Computed values

With r2SCAN, we obtain for a Sb-on-Se substitution (5-fold site) in monoclinic Fe₂KRbSe₄ (C2) (1/16 substitution) a lattice constant a of 7.454 Å, a lattice constant b of 12.11 Å, a lattice constant c of 5.695 Å, a mean distance from the doped site to its 2 nearest neighbours of 2.557 Å and a change in volume per atom of 1.115 %.